Computed values

With r2SCAN+rVV10, we obtain for Fm-3m SrO(100) on R-3c Ga2O3(0001), fit 2 a work of separation of 1.57 J/m², a shortest distance across of 1.86 Å and an interface dipole of -1.22 eV. With r2SCAN+rVV10, we obtain for Fm-3m Pb(110) on I4/mmm Li2CN2(101) (remark: this method failed a lab check: work of separation) a work of separation of 0.312 J/m². With r2SCAN with HSE06 band edges, we obtain for Co3Ag on top of Al2O3 (remark: a learned potential made the glass; doubtful) a hole barrier of 4.20 eV. Calculations on a ZnS(110) (F-43m)/HfSiO4(101) (I41/amd) junction with r2SCAN+rVV10 yield a work of separation of 0.980 J/m², a shortest distance across of 2.02 Å and an interface dipole of 1.73 eV. With r2SCAN+rVV10 with HSE06 band edges, we obtain for PbSe(100) (Fm-3m) on top of Ba2ZrO4(001) (I4/mmm) a valence offset (film less substrate) of 2.79 eV and a conduction offset (film less substrate) of -1.51 eV. Calculations on an Au(110) (Fm-3m)/NaHF2(01-12) (R-3m) junction with r2SCAN+rVV10 (remark: this method failed a lab check: work of separation) yield a work of separation of 0.340 J/m². With r2SCAN+rVV10 with HSE06 band edges, we obtain for Ag2BaSnS4(010) (I222) on top of Ge(111) (Fd-3m) a valence offset (film less substrate) of -0.480 eV and a conduction offset (film less substrate) of 0.169 eV. With r2SCAN+rVV10, we obtain for a K2O(110) (Fm-3m)/CuGaSe2(110) (I-42d) junction a work of separation of 1.25 J/m², a shortest distance across of 1.78 Å and an interface dipole of -3.11 eV.